First-principles data

SG4 run on LiCuTe [F-43m] finished: ΔEf = -0.43 eV/atom
PET-OMat-S (machine-learned potential) run on LaCo2Ga2B [P4/mmm], +2.25% [100]/[001] shear strain (remark: without LO-TO splitting) finished: highest phonon wavenumber at q = 0 (without LO–TO splitting) = 528 1/cm
HSE06 run on Sr2ZnCuAs2 [P-6m2] finished: atomic volume = 23.5 A^3/atom
r2SCAN+rVV10 run on YScIn2N4 [C2/m], -1.2% biaxial strain parallel to (001) finished: calculated lowest direct bandgap = 2.393 eV
WC run on TiZr [P21/m], on the lattice of TiTa (remark: doubtful: a control may not isolate what it is meant to, or may not be quite as described) finished: density of electronic states g(E) within roughly 0.2 eV on either side of the Fermi level = 1.235 states/eV per atom
PBEsol run on CaZnGe [P63/mmc] finished: length of lattice vector a = 4.247 Å, unit-cell edge length c = 8.054 Å, ρ_calc = 4.701 g/cm³, average nearest-neighbor distance = 2.692 Å
PBEsol run on Zr4N3O [Cmmm] finished: density of electronic states g(E) within roughly 0.2 eV on either side of the Fermi level = 0.368 states/eV per atom, polycrystalline shear modulus in the Voigt-Reuss-Hill approximation = 134.3 GPa, Young's modulus (Voigt–Reuss–Hill average) = 341.3 GPa, Hill-averaged Poisson ratio = 0.270, longitudinal sound velocity vl (polycrystalline) = 7.577 km/s, speed of sound (shear waves, polycrystal) = 4.252 km/s
GFN1-xTB (tight binding) run on PbGe8Si3 [P3m1] (remark: without LO-TO splitting) finished: highest phonon wavenumber at q = 0 (without LO–TO splitting) = 365 1/cm
PBEsol run on HfTaAg [P4/nmm] finished: C33 = 202.2 GPa, C44 = 83.10 GPa, isotropically averaged Drude plasma energy = 4.821 eV, unscreened plasma energy in the basal plane = 5.277 eV, c-axis Drude plasma frequency = 3.748 eV, ρ0λ averaged over transport directions = 9.843 10⁻¹⁶ Ω m²
LAK run on SrRhAl4Si2 [P4/mmm] finished: calculated band gap = 0.00 eV
r2SCAN run on SrMgSe2 [R-3m] finished: length of lattice vector a = 4.151 Å, unit-cell edge length c = 20.38 Å, ρ_calc = 4.419 g/cm³, average nearest-neighbor distance = 2.878 Å, smallest first-neighbour distance of selenium = 2.813 Å, longest Se–X distance (X = first-shell neighbor) = 3.074 Å
HSE12s run on NbMo4 [Fmmm] finished: calculated band gap = 0.00 eV
HSE06 run on ScZr3 [P4/mmm], keeping the YZr3 lattice (remark: without LO-TO splitting) finished: highest phonon wavenumber at q = 0 (without LO–TO splitting) = 155 1/cm
r2SCAN run on Cd3In2GaSb3S3 [Cm] finished: maximum zone-centre vibrational frequency of the computational cell = 294.6 1/cm, enthalpy of mixing ΔH_mix from the R3m end members CdGaSbS and CdInSbS = -0.596 meV/atom
HSE06 run on YScPt [P4/nmm] finished: min. optical phonon freq. at Γ (imag. as negative) = -71.50 1/cm
revTPSS run on FeCo2AlC [P4/mmm], +1% biaxial strain parallel to (100) finished: magnetization M = 0.29 μ_B/atom
optB88-vdW run on ordered GaTe0.5Se0.5 [P4mm] finished: compression modulus = 39 GPa
vdW-DF-cx run on Ba2Zn2AsSbF2 [P4mm] (remark: without LO-TO splitting) finished: highest phonon wavenumber at q = 0 (without LO–TO splitting) = 264 1/cm
LDA run on ordered LiBa0.5Sr0.5As [P-3m1], keeping the Li2BaSrP2 lattice finished: calculated band gap = 0.77 eV
LDA run on Se [P3121], +1.5% [11-20]/[0001] shear strain finished: calculated band gap = 0.36 eV; vs experiment: unstrained Se (grey (trigonal), P3121): band gap 1.8 eV
PBEsol run on PdCuZn2 [Fm-3m] (remark: without LO-TO splitting) finished: highest phonon wavenumber at q = 0 (without LO–TO splitting) = 203 1/cm
PET-OMAD-S+D3(BJ) (machine-learned potential) run on ordered SrBr1.75Cl0.25 [Pm] finished: compression modulus = 24 GPa
PBEsol run on ordered In0.5Al0.5N [P3m1], at p = 4 GPa finished: atomic volume = 12.6 A^3/atom
HSE06 run on TaCu2In [Fm-3m], +3% biaxial strain parallel to (110) finished: min. optical phonon freq. at Γ (imag. as negative) = 114.1 1/cm
HSE06 run on HfNb2Mo3 [Cmmm] finished: ΔEf = -0.03 eV/atom
PET-MAD-S 1.6 (machine-learned potential) run on ZrGe2O6 [P-31m] finished: atomic volume = 10.5 A^3/atom
r2SCAN run on spinel MgV2O4 [Fd-3m], +3% biaxial strain parallel to (001) (remark: not the ground state; doubtful: the result may have an error that comes from the set-up or the analysis; without LO-TO splitting) finished: highest phonon wavenumber at q = 0 (without LO–TO splitting) = 677 1/cm
PBEsol+D3 run on BiN2F5 [Immm] (remark: doubtful: it relaxed to a cell whose proportions differ from the given one's by over 8%) finished: min. optical phonon freq. at Γ (imag. as negative) = 63.42 1/cm
PBEsol run on Ba2Pd3 [Immm] finished: θD^el = 185.4 K
HSE06 run on Al5NPAs3 [Cm] finished: orientationally averaged effective hole mass (harmonic average) = 0.414 m_0
HISS run on KGeSb [P63mc] finished: calculated lowest direct bandgap = 1.060 eV, orientationally averaged effective hole mass (harmonic average) = 0.319 m_0
LDA run on CuCOBr [Pmn21] (remark: without LO-TO splitting) finished: highest phonon wavenumber at q = 0 (without LO–TO splitting) = 2123 1/cm